Calculations on cesium replacing barium (Cs_Ba) (14-fold site) in Ba5 Bi3 [P6_3/mcm] (sublattice concentration 1/20) with r2SCAN+D3(BJ)-ATM yield a substitution energy of 0.71 eV.

Calculations on the (110) surface of Al2 Co1 Cu1 [Fm-3m] (4.1 Å thick film) with DFT-r2SCAN yield an average nearest-neighbor distance of 2.471 Å, a separation of the film's two opposite outermost atomic planes of 2.075 Å and a shortest interatomic contact of 2.463 Å.

Calculations on iridium replacing cobalt (Ir_Co) in Co2 Hf1 Si2 [I4/mmm] (sublattice concentration 1/10) with r2SCAN+rVV10 yield an average DOS within approximately ±0.4 eV of the Fermi level of 0.453 states/eV per atom.

With PET-OMat-S (machine-learned potential), we obtain for the (001) surface of bcc V (10.4 Å thick film) an E_surf of 2.41 J/m^2. Measurements on V (bcc, Im-3m) find a mean surface energy of 2.5 J/m².

With Stillinger-Weber (force field), we obtain for Hg3 Se4 Zn1 [Cm] a K0 of 56 GPa.

Calculations on barium replacing lanthanum (Ba_La) in Al1 Ga4 La2 Pt3 [P-4m2] (sublattice concentration 1/8) with optPBE-vdW (remark: doubtful: it includes the strain energy of another functional's geometry) yield a substitution energy of 0.94 eV.

With PET-MAD-S 1.6 (machine-learned potential), we obtain for Ta2 Zr1 [P6_3/mmc] an average volume per atom of 20.3 Å³ per atom.

Calculations on Mo1 Ru3 Ti4 [P4/mmm] with MS-PBEl yield an average DOS within approximately ±0.4 eV of the Fermi level of 0.546 states/eV per atom.

With DFT-r2SCAN, we obtain for Cu2 Mg1 Si1 Te4 [I-42m] a lattice parameter a of 6.138 Å and a c-axis length of 11.80 Å.

With r2SCAN+rVV10, we obtain for a neutral Ni vacancy in Ni2VPO7 [Cm] (33-atom cell) a net spin magnetisation per cell of 8 μB and a largest local spin magnetic moment μ_spin of 1.683 μB.

With HSE12, we obtain for the (110) surface of C54 TiGe2 [Fddd] (6.5 Å film) a theoretical VBM–CBM gap of 0.00 eV. Experiment gives bulk TiGe2 (Fddd) a band gap of 0 eV (metallic, no gap).

With HSEsol, we obtain for the (101) surface of Sn2 V1 [I4/mcm] (8.3 Å thick film) a theoretical VBM–CBM gap of 0.00 eV.

With DFT-r2SCAN, we obtain for Co3 Pd1 Ti4 [R-3m] an average DOS within approximately ±0.2 eV of the Fermi level of 0.920 states/eV per atom, a spin polarisation in the vicinity of the Fermi level of -0.79 % and a largest local spin magnetic moment μ_spin of 1.530 μB.

Calculations on a (100)-oriented film of Au1 Ni1 Pd1 Ti1 (film thickness ~8 Å) with TM yield an average DOS within approximately ±0.2 eV of the Fermi level of 0.926 states/eV per atom.

Calculations on the (100) surface of Al2 Ca1 Rh2 [P4/nmm] (8.5 Å thick film) with DFT-PBEsol yield a work function φ of 4.04 eV.

With DFT-HSE06, we obtain for a neutral yttrium-site vacancy (V_Y) (next to 4 Se and 2 Si) in Se1 Si1 Y2 [P4/mmm] (32-site supercell, all Δμ = 0 relative to the elemental phases) (remark: doubtful: it includes the strain energy of another functional's geometry) a defect formation enthalpy ΔHf of 4.42 eV.